Computed values

[optB88-vdW//rev-vdW-DF2] Rh(acac)(CO)2 adsorbed on Rh(211) precovered with 7.9 NH per nm², 1.78 nm² cell, acac: acetylacetonate (remark: the same calculation in rev-vdW-DF2 missed its lab check on clean surfaces; an adsorbed state may be short-lived; it binds differently on the clean surface): ΔE_ads relative to the clean surface (positive = weaker adsorption) = 2.02 eV
[RPBE//rev-vdW-DF2] CHOH on I/Mo(110) at an I precoverage of 5.3 atoms/nm², lateral cell area: 1.12 nm² (remark: the same calculation in rev-vdW-DF2 missed its lab check on clean surfaces; an adsorbed state may be short-lived): ΔE_ads relative to the clean surface (positive = weaker adsorption) = 0.88 eV
[rev-vdW-DF2] CH3O adsorbed on Ru(10-15) precovered with 2.4 Me-amd per nm², 1.69 nm² cell, Me-amd: N,N'-dimethylacetamidinate (remark: this method missed its lab check on clean surfaces; the clean surface's cell may differ in width): ΔE_ads relative to the clean surface (positive = weaker adsorption) = 0.55 eV
[RPBE//rev-vdW-DF2] CH2OH* on CO-precovered Ir(211), 9.1 CO nm⁻², lateral cell area: 1.09 nm² (remark: the same calculation in rev-vdW-DF2 missed its lab check on clean surfaces; the layer rearranges into a higher form than its reference, and a lower one may exist; an adsorbed state may be short-lived): ΔE_ads relative to the clean surface (positive = weaker adsorption) = 1.68 eV